Simulation summary

4H-SiC (P6₃mc), Zn at the C position, on the 2b site with 4 Si neighbours at a mean 1.88 Å, with the pure elements as reservoirs
functional: rev-vdW-DF2 with HSE06 band edges
remark: not checked against measurements
energy of defect formation with the Fermi level at the gap centre: 7.10 eV
q minimizing the formation energy E_f(q) at EF = Eg/2 above the VBM: 1 e

ZrHfO₄ (Cmmm), Al at the Hf position, with the pure elements as reservoirs
functional: rev-vdW-DF2 with HSE06 band edges
remark: not checked against measurements
energy of defect formation with the Fermi level at the gap centre: 2.71 eV
q minimizing the formation energy E_f(q) at EF = Eg/2 above the VBM: -1 e

α-quartz SiO₂, interstitial Ag atom, with the pure elements as reservoirs
functional: r²SCAN with HSE06 band edges
remark: a lower state may be missing; not checked against measurements
energy of defect formation with the Fermi level at the gap centre: 2.64 eV
q minimizing the formation energy E_f(q) at EF = Eg/2 above the VBM: 1 e

cubic TiSrO₃ (Pm-3m), Na at the Ti position, with the pure elements as reservoirs
functional: rev-vdW-DF2 with HSE06 band edges
remark: not checked against measurements
energy of defect formation with the Fermi level at the gap centre: 7.77 eV
q minimizing the formation energy E_f(q) at EF = Eg/2 above the VBM: -3 e

MgO, As at the Mg position, with the pure elements as reservoirs
functional: HSE06
remark: not checked against measurements
energy of defect formation with the Fermi level at the gap centre: 6.28 eV
q minimizing the formation energy E_f(q) at EF = Eg/2 above the VBM: 1 e
E_f(q = +3, EF = E_VBM): -2.11 eV
E_f(q = +1, EF = E_VBM): 3.02 eV
E_f(q = 0, EF = E_VBM): 8.35 eV
E_f(q = -1, EF = E_VBM): 14.02 eV

2H-MoSe2 (P63/mmc), Cr on Mo's site, with the pure elements as reservoirs
functional: HSE06
remark: a hybrid suits this metal reservoir poorly; not checked against measurements
energy of defect formation with the Fermi level at the gap centre: 1.39 eV
q minimizing the formation energy E_f(q) at EF = Eg/2 above the VBM: 0.00 e
E_f(q = 0, EF = E_VBM): 1.39 eV
E_f(q = -1, EF = E_VBM): 2.27 eV

zinc-blende GaSb (F-43m), interstitial Cl, with the pure elements as reservoirs
functional: rev-vdW-DF2 with HSE06 band edges
remark: an unsure finite-size correction; a lower state may be missing; not converged with the cell's size; not checked against measurements
energy of defect formation with the Fermi level at the gap centre: 0.73 eV
q minimizing the formation energy E_f(q) at EF = Eg/2 above the VBM: 1 e

anatase TiO2 (I41/amd), Sr on Ti's site, with the pure elements as reservoirs
functional: HSE06
remark: a hybrid suits this metal reservoir poorly; not checked against measurements
energy of defect formation with the Fermi level at the gap centre: 6.55 eV
q minimizing the formation energy E_f(q) at EF = Eg/2 above the VBM: -2 e
E_f(q = 0, EF = E_VBM): 6.99 eV
E_f(q = -2, EF = E_VBM): 10.23 eV

As₂Se₃ (C2/m), interstitial H atom, with the pure elements as reservoirs
functional: HSE06
remark: a lower state may be missing; not checked against measurements
energy of defect formation with the Fermi level at the gap centre: 0.41 eV
q minimizing the formation energy E_f(q) at EF = Eg/2 above the VBM: 1 e
E_f(q = +1, EF = E_VBM): -0.10 eV
E_f(q = -1, EF = E_VBM): 1.37 eV

Ge, substitutional Ir, with the pure elements as reservoirs
functional: r²SCAN with HSE06 band edges
remark: an unsure finite-size correction; not checked against measurements
energy of defect formation with the Fermi level at the gap centre: 0.83 eV
q minimizing the formation energy E_f(q) at EF = Eg/2 above the VBM: 0.00 e

ferroelectric NbLiO₃, Mg at the Nb position, with the pure elements as reservoirs
functional: HSE06
remark: a hybrid suits this metal reservoir poorly; not checked against measurements
energy of defect formation with the Fermi level at the gap centre: 4.74 eV
q minimizing the formation energy E_f(q) at EF = Eg/2 above the VBM: -3 e
E_f(q = +2, EF = E_VBM): 3.90 eV
E_f(q = +1, EF = E_VBM): 5.08 eV
E_f(q = -3, EF = E_VBM): 12.58 eV

AlN, interstitial B atom, with the pure elements as reservoirs
functional: rev-vdW-DF2 with HSE06 band edges
remark: a lower state may be missing; not checked against measurements
energy of defect formation with the Fermi level at the gap centre: 5.26 eV
q minimizing the formation energy E_f(q) at EF = Eg/2 above the VBM: 1 e